Simulation summary

Crystal & Case & Method & Remark & Result \\
\hline
isolated H⁰–Al⁰ atom pair & unrestricted formalism, lowest electronic state obtained & scalar-relativistic CCSD(T) & unlike r2SCAN's & difference between the numbers of majority- and minority-spin electrons at 0.5 Å 0.00 \\
isolated Ar⁰–Zn⁰ atom pair & unrestricted formalism, lowest electronic state obtained & scalar-relativistic r2SCAN & - & difference between the numbers of majority- and minority-spin electrons at 0.2 Å 2; difference between the numbers of majority- and minority-spin electrons at 0.25 Å 0.00; difference between the numbers of majority- and minority-spin electrons at 0.3 Å 0.00; difference between the numbers of majority- and minority-spin electrons at 0.35 Å 0.00; difference between the numbers of majority- and minority-spin electrons at 0.4 Å 2; difference between the numbers of majority- and minority-spin electrons at 0.45 Å 2 \\
isolated Co⁰–Pd⁰ atom pair & unrestricted formalism, lowest electronic state obtained & scalar-relativistic r2SCAN & - & difference between the numbers of majority- and minority-spin electrons at 1.3 Å 3; difference between the numbers of majority- and minority-spin electrons at 1.4 Å 3; difference between the numbers of majority- and minority-spin electrons at 1.5 Å 3; difference between the numbers of majority- and minority-spin electrons at 1.6 Å 3; difference between the numbers of majority- and minority-spin electrons at 1.8 Å 3; difference between the numbers of majority- and minority-spin electrons at 2 Å 3 \\
isolated Sc⁰–Co⁰ atom pair & unrestricted formalism, lowest electronic state obtained & scalar-relativistic Hartree-Fock & unlike r2SCAN's & difference between the numbers of majority- and minority-spin electrons at 0.45 Å 4; difference between the numbers of majority- and minority-spin electrons at 1.6 Å 2 \\
an isolated pair of neutral Na and Xe atoms & lowest electronic state found, spin-unrestricted & scalar-relativistic r2SCAN & - & difference between the numbers of majority- and minority-spin electrons at 3.5 Å 1; difference between the numbers of majority- and minority-spin electrons at 3.75 Å 1 \\
isolated Na⁰–Nb⁰ atom pair & unrestricted formalism, lowest electronic state obtained & scalar-relativistic CCSD(T) & less sure, as one determinant describes the pair poorly; unlike r2SCAN's & difference between the numbers of majority- and minority-spin electrons at 2 Å 4; difference between the numbers of majority- and minority-spin electrons at 2.2 Å 4; difference between the numbers of majority- and minority-spin electrons at 2.4 Å 4 \\
isolated Ca⁰–Mn⁰ atom pair & unrestricted formalism, lowest electronic state obtained & scalar-relativistic MP2 & less sure, as one determinant describes the pair poorly; unlike r2SCAN's & difference between the numbers of majority- and minority-spin electrons at 2 Å 5; difference between the numbers of majority- and minority-spin electrons at 2.2 Å 5; difference between the numbers of majority- and minority-spin electrons at 2.4 Å 7; difference between the numbers of majority- and minority-spin electrons at 2.6 Å 7 \\
isolated Sb⁰–Pt⁰ atom pair & unrestricted formalism, lowest electronic state obtained & scalar-relativistic Hartree-Fock & unlike r2SCAN's & difference between the numbers of majority- and minority-spin electrons at 0.6 Å 3; difference between the numbers of majority- and minority-spin electrons at 1.2 Å 1; difference between the numbers of majority- and minority-spin electrons at 1.4 Å 3; difference between the numbers of majority- and minority-spin electrons at 1.5 Å 3; difference between the numbers of majority- and minority-spin electrons at 2.2 Å 3 \\
an isolated pair of neutral Ni and Zn atoms & lowest electronic state found, spin-unrestricted & scalar-relativistic CCSD(T) & unlike r2SCAN's & difference between the numbers of majority- and minority-spin electrons at 0.8 Å 4 \\
an isolated pair of neutral B and Hg atoms & lowest electronic state found, spin-unrestricted & scalar-relativistic r2SCAN & - & difference between the numbers of majority- and minority-spin electrons at 1.8 Å 1; difference between the numbers of majority- and minority-spin electrons at 2 Å 1; difference between the numbers of majority- and minority-spin electrons at 2.2 Å 1 \\
isolated Fe⁰–Y⁰ atom pair & unrestricted formalism, lowest electronic state obtained & scalar-relativistic Hartree-Fock & unlike r2SCAN's & difference between the numbers of majority- and minority-spin electrons at 0.3 Å 3; difference between the numbers of majority- and minority-spin electrons at 1.8 Å 3; difference between the numbers of majority- and minority-spin electrons at 2 Å 3 \\
isolated Cu⁰–Ta⁰ atom pair & unrestricted formalism, lowest electronic state obtained & scalar-relativistic r2SCAN & - & difference between the numbers of majority- and minority-spin electrons at 0.8 Å 4; difference between the numbers of majority- and minority-spin electrons at 0.9 Å 4; difference between the numbers of majority- and minority-spin electrons at 1 Å 4; difference between the numbers of majority- and minority-spin electrons at 1.1 Å 4; difference between the numbers of majority- and minority-spin electrons at 1.2 Å 4; difference between the numbers of majority- and minority-spin electrons at 1.3 Å 4 \\
isolated Sr⁰–Mo⁰ atom pair & unrestricted formalism, lowest electronic state obtained & scalar-relativistic LDA & unlike r2SCAN's & difference between the numbers of majority- and minority-spin electrons at 0.3 Å 2; difference between the numbers of majority- and minority-spin electrons at 1.4 Å 2; difference between the numbers of majority- and minority-spin electrons at 1.5 Å 2; difference between the numbers of majority- and minority-spin electrons at 1.6 Å 2; difference between the numbers of majority- and minority-spin electrons at 1.8 Å 2 \\
system of two uncharged He atoms in free space & unrestricted formalism, lowest electronic state obtained & scalar-relativistic MP2 & unlike r2SCAN's & difference between the numbers of majority- and minority-spin electrons at 0.35 Å 2 \\
isolated Cl⁰–Os⁰ atom pair & unrestricted formalism, lowest electronic state obtained & scalar-relativistic ωB97M-V & unlike r2SCAN's & difference between the numbers of majority- and minority-spin electrons at 0.9 Å 1 \\
isolated Mn⁰–Zr⁰ atom pair & unrestricted formalism, lowest electronic state obtained & scalar-relativistic r2SCAN & - & difference between the numbers of majority- and minority-spin electrons at 0.6 Å 1; difference between the numbers of majority- and minority-spin electrons at 0.7 Å 1; difference between the numbers of majority- and minority-spin electrons at 0.8 Å 1; difference between the numbers of majority- and minority-spin electrons at 0.9 Å 1; difference between the numbers of majority- and minority-spin electrons at 1 Å 1; difference between the numbers of majority- and minority-spin electrons at 1.1 Å 1 \\
an isolated pair of neutral Ti and Mo atoms & lowest electronic state found, spin-unrestricted & scalar-relativistic CCSD(T) & unlike r2SCAN's & difference between the numbers of majority- and minority-spin electrons at 0.45 Å 0.00; difference between the numbers of majority- and minority-spin electrons at 1.6 Å 0.00 \\
isolated Na⁰–Hg⁰ atom pair & unrestricted formalism, lowest electronic state obtained & scalar-relativistic r2SCAN & - & difference between the numbers of majority- and minority-spin electrons at 2 Å 1; difference between the numbers of majority- and minority-spin electrons at 2.2 Å 1; difference between the numbers of majority- and minority-spin electrons at 2.4 Å 1; difference between the numbers of majority- and minority-spin electrons at 2.6 Å 1; difference between the numbers of majority- and minority-spin electrons at 2.8 Å 1; difference between the numbers of majority- and minority-spin electrons at 3 Å 1 \\
isolated S⁰–Os⁰ atom pair & unrestricted formalism, lowest electronic state obtained & scalar-relativistic r2SCAN & - & difference between the numbers of majority- and minority-spin electrons at 0.7 Å 2; difference between the numbers of majority- and minority-spin electrons at 0.8 Å 2; difference between the numbers of majority- and minority-spin electrons at 0.9 Å 2; difference between the numbers of majority- and minority-spin electrons at 1 Å 2; difference between the numbers of majority- and minority-spin electrons at 1.1 Å 2; difference between the numbers of majority- and minority-spin electrons at 1.2 Å 0.00 \\
isolated Rh⁰–Hf⁰ atom pair & unrestricted formalism, lowest electronic state obtained & scalar-relativistic r2SCAN & - & difference between the numbers of majority- and minority-spin electrons at 0.8 Å 3; difference between the numbers of majority- and minority-spin electrons at 1 Å 1; difference between the numbers of majority- and minority-spin electrons at 1.1 Å 1; difference between the numbers of majority- and minority-spin electrons at 1.3 Å 1; difference between the numbers of majority- and minority-spin electrons at 1.4 Å 1; difference between the numbers of majority- and minority-spin electrons at 1.5 Å 1 \\
isolated Pd⁰–Hg⁰ atom pair & unrestricted formalism, lowest electronic state obtained & scalar-relativistic r2SCAN & - & difference between the numbers of majority- and minority-spin electrons at 1.1 Å 4; difference between the numbers of majority- and minority-spin electrons at 1.3 Å 0.00; difference between the numbers of majority- and minority-spin electrons at 1.4 Å 0.00; difference between the numbers of majority- and minority-spin electrons at 1.5 Å 0.00; difference between the numbers of majority- and minority-spin electrons at 1.6 Å 0.00; difference between the numbers of majority- and minority-spin electrons at 1.8 Å 0.00 \\
isolated V⁰–Tl⁰ atom pair & unrestricted formalism, lowest electronic state obtained & scalar-relativistic r2SCAN & - & difference between the numbers of majority- and minority-spin electrons at 1.3 Å 6; difference between the numbers of majority- and minority-spin electrons at 1.8 Å 6; difference between the numbers of majority- and minority-spin electrons at 2 Å 6; difference between the numbers of majority- and minority-spin electrons at 2.2 Å 6; difference between the numbers of majority- and minority-spin electrons at 2.4 Å 6 \\
isolated Be⁰–Zn⁰ atom pair & unrestricted formalism, lowest electronic state obtained & scalar-relativistic r2SCAN & - & difference between the numbers of majority- and minority-spin electrons at 0.1 Å 2; difference between the numbers of majority- and minority-spin electrons at 0.125 Å 2; difference between the numbers of majority- and minority-spin electrons at 0.15 Å 2; difference between the numbers of majority- and minority-spin electrons at 0.2 Å 2; difference between the numbers of majority- and minority-spin electrons at 0.25 Å 2; difference between the numbers of majority- and minority-spin electrons at 0.3 Å 2 \\
isolated Ar⁰–Au⁰ atom pair & unrestricted formalism, lowest electronic state obtained & scalar-relativistic r2SCAN & - & difference between the numbers of majority- and minority-spin electrons at 0.3 Å 1; difference between the numbers of majority- and minority-spin electrons at 0.35 Å 1; difference between the numbers of majority- and minority-spin electrons at 0.4 Å 1; difference between the numbers of majority- and minority-spin electrons at 0.45 Å 1; difference between the numbers of majority- and minority-spin electrons at 0.5 Å 1; difference between the numbers of majority- and minority-spin electrons at 0.6 Å 1 \\
free Ag⁰ atom & lowest-energy UKS solution found & scalar-relativistic r2SCAN & - & net number of unpaired spins 1; highest occupied orbital energy -4.94 eV \\
isolated As⁰–Sb⁰ atom pair & unrestricted formalism, lowest electronic state obtained & scalar-relativistic r2SCAN & - & difference between the numbers of majority- and minority-spin electrons at 0.3 Å 0.00; difference between the numbers of majority- and minority-spin electrons at 0.35 Å 0.00; difference between the numbers of majority- and minority-spin electrons at 0.4 Å 2; difference between the numbers of majority- and minority-spin electrons at 0.45 Å 4; difference between the numbers of majority- and minority-spin electrons at 0.6 Å 2; difference between the numbers of majority- and minority-spin electrons at 0.7 Å 0.00 \\
an isolated pair of neutral Ca and Se atoms & lowest electronic state found, spin-unrestricted & scalar-relativistic LDA & unlike r2SCAN's & difference between the numbers of majority- and minority-spin electrons at 1.2 Å 0.00 \\
isolated Mg⁰–La⁰ atom pair & unrestricted formalism, lowest electronic state obtained & scalar-relativistic MP2 & unlike r2SCAN's & difference between the numbers of majority- and minority-spin electrons at 0.7 Å 3; difference between the numbers of majority- and minority-spin electrons at 1.6 Å 1 \\
isolated Mg⁰–Sr⁰ atom pair & unrestricted formalism, lowest electronic state obtained & scalar-relativistic CCSD(T) & unlike r2SCAN's & difference between the numbers of majority- and minority-spin electrons at 0.7 Å 2; difference between the numbers of majority- and minority-spin electrons at 0.8 Å 2; difference between the numbers of majority- and minority-spin electrons at 0.9 Å 2; difference between the numbers of majority- and minority-spin electrons at 1 Å 2; difference between the numbers of majority- and minority-spin electrons at 2.6 Å 0.00; difference between the numbers of majority- and minority-spin electrons at 2.8 Å 0.00 \\
isolated S⁰–Y⁰ atom pair & unrestricted formalism, lowest electronic state obtained & scalar-relativistic r2SCAN & - & difference between the numbers of majority- and minority-spin electrons at 1.8 Å 1; difference between the numbers of majority- and minority-spin electrons at 2 Å 1 \\
an isolated pair of neutral He and Fe atoms & lowest electronic state found, spin-unrestricted & scalar-relativistic LDA & unlike r2SCAN's & difference between the numbers of majority- and minority-spin electrons at 0.7 Å 2; difference between the numbers of majority- and minority-spin electrons at 1.3 Å 2; difference between the numbers of majority- and minority-spin electrons at 1.4 Å 2 \\
an isolated pair of neutral K and Nb atoms & lowest electronic state found, spin-unrestricted & scalar-relativistic MP2 & unlike r2SCAN's & difference between the numbers of majority- and minority-spin electrons at 0.35 Å 2; difference between the numbers of majority- and minority-spin electrons at 0.6 Å 0.00; difference between the numbers of majority- and minority-spin electrons at 0.8 Å 0.00 \\